gaseous Ta(SH)3⁺, doublet, cation of: tris(sulfanyl)tantalum by ωB97X-D3(BJ) → zero-point energy E$_{ZP}$ 0.720 eV, smallest harmonic wavenumber 60 cm-1, max. harmonic vib. freq. 2665 cm-1
gaseous AsH(OMe)⁺, singlet, cation of: hydrido(methoxo)arsenic by ωB97X-D3(BJ) → zero-point energy E$_{ZP}$ 1.365 eV, smallest harmonic wavenumber 142 cm-1, max. harmonic vib. freq. 3210 cm-1
gaseous MgEt(OH), name: ethyl(hydroxo)magnesium by ωB97X-D3(BJ) → zero-point energy E$_{ZP}$ 2.069 eV
gaseous GaMe(OiPr)⁺, singlet, cation of: isopropoxo(methyl)gallium by ωB97X-D3(BJ) → zero-point energy E$_{ZP}$ 3.675 eV
gaseous GeMe2(vinyl)⁻, singlet, anion of: dimethyl(vinyl)germanium by ωB97X-D3(BJ) → zero-point energy E$_{ZP}$ 3.071 eV
gaseous RuCpCl⁺, doublet, cation of: chloro(cyclopentadienyl)ruthenium by ωB97X-D3(BJ) → zero-point energy E$_{ZP}$ 2.369 eV
gaseous C6H5I, name: iodobenzene by ωB97X-D3(BJ) → zero-point energy E$_{ZP}$ 2.477 eV
gaseous TiCl4(NCMe)⁻, doublet, in loosely held pieces, anion of: (acetonitrile)tetrachlorotitanium by ωB97X-D3(BJ) → zero-point energy E$_{ZP}$ 1.391 eV
gaseous WCl5(NCMe)⁺, singlet, cation of: (acetonitrile)pentachlorotungsten by ωB97X-D3(BJ) → zero-point energy E$_{ZP}$ 1.502 eV
gaseous AlH2Et, name: ethyldihydridoaluminium by ωB97X-D3(BJ) → zero-point energy E$_{ZP}$ 2.113 eV
gaseous SnH2Br2⁺, doublet, cation of: dibromodihydridotin by ωB97X-D3(BJ) → zero-point energy E$_{ZP}$ 0.426 eV, smallest harmonic wavenumber 138 cm-1, max. harmonic vib. freq. 2114 cm-1
gaseous BaI2, name: barium diiodide by ωB97X-D3(BJ) → zero-point energy E$_{ZP}$ 0.022 eV
gaseous Y(OMe)3, name: trimethoxoyttrium by ωB97X-D3(BJ) → zero-point energy E$_{ZP}$ 3.351 eV
gaseous InMe(iPr)⁻, singlet, anion of: isopropyl(methyl)indium by ωB97X-D3(BJ) → zero-point energy E$_{ZP}$ 3.403 eV
gaseous CdH2, name: cadmium dihydride by ωB97X-D3(BJ) → zero-point energy E$_{ZP}$ 0.308 eV
gaseous NH2Br⁻, doublet, in loosely held pieces, anion of: bromoamine by ωB97X-D3(BJ) → zero-point energy E$_{ZP}$ 0.563 eV